Within DFT-HSE06, Ge on Y's site next to interstitial O in cubic Y2O3 (Ia-3) (charge +2, spin 1/2, on the Y site with 6 O at a mean 2.28 Å, about C1 symmetry, nucleus: Y with 7 O at 2.23 to 2.54 Å, 2.26 Å from the atom with the most spin) (remark: the isotropic part lacks core polarization) is found to have an isotropic part of the ⁸⁹Y hyperfine tensor of 5.71 MHz and a ⁸⁹Y dipolar hyperfine coupling constant T (A∥ = A_iso + 2T) of 0.21 MHz.